DFT results

Al3PtNiRu (No. 12) by r²SCAN => average distance from Ni to its 14 nearest neighbors 2.740 Å, average distance from Pt to its 14 nearest neighbors 2.749 Å